Simulation summary

r2SCAN ΔSCF on r2SCAN+rVV10 geometries predicts that a surface Ru atom (bonded to 6 Al and 4 Ru, and to Cl of the adsorbate; level with the adsorbate-free surface's top heavy atom; one of 2 alike) beside reacted MoCl5 (split into Cl4Mo (on Al and Ru) and Cl (on Al and Ru)) on clean RuAl(110) (adsorbed at an areal density of 1.00/nm²) (remark: its lab check passed, but had no case like this; other products may be lower) has a Ru 3d5/2 relative binding energy (substrate line set to zero) of -0.07 eV, a ΔBE_initial(Ru 3d5/2) vs. substrate peak of 0.02 eV and a final-state contribution to the Ru 3d5/2 core-level shift relative to the substrate peak of -0.09 eV.